Sn3GeI8 in R-3m by rVV10 → harmonic average of the effective mass of holes over crystal directions 0.807 m₀, shear modulus (VRH average) 6.99 GPa, Young's modulus (Voigt–Reuss–Hill average) 18.44 GPa, second-order elastic constant C11 29.24 GPa, second-order elastic constant C12 12.39 GPa, second-order elastic constant C13 11.26 GPa
GeCrTe₃ in No. 148, isolated sheet, 1 layer thick by r²SCAN+rVV10 → harmonic average of the effective mass of holes over crystal directions 0.213 m₀, largest on-site spin moment 3.316 μ_B
CdCl₂ in No. 166, isolated sheet, 3-layer slab by rVV10 (remark: doubtful) → harmonic average of the effective mass of holes over crystal directions 4.545 m₀
Li9BiSb2 in Immm by PBEsol → harmonic average of the effective mass of holes over crystal directions 0.252 m₀, shear modulus (VRH average) 26.24 GPa, Young's modulus (Voigt–Reuss–Hill average) 62.05 GPa, max. Γ phonon freq. (computed cell) 400.7 cm-1, energy of mixing ΔE_mix (reference states: Li₃Bi and Li₃Sb, both in space group Fm3̄m) 1.206 meV atom⁻¹, Voigt-Reuss-Hill Poisson ratio ν_VRH 0.182
In2SnSiO7 in Cm by LAK (remark: doubtful) → harmonic average of the effective mass of holes over crystal directions 2.132 m₀
ZnTiAs₂S₈ in No. 5 by r²SCAN+D3(BJ) → harmonic average of the effective mass of holes over crystal directions 1.010 m₀
Li₄C₂S₅O in No. 1 by PBE → harmonic average of the effective mass of holes over crystal directions 1.893 m₀
Mg₄ZnS₃Se₂ in No. 8 by TASK → harmonic average of the effective mass of holes over crystal directions 0.949 m₀